Simulation summary

compound; space group; functional; ΔHf [eV/atom]
Ge2Si2TaTi; F222; PBEsol; -0.50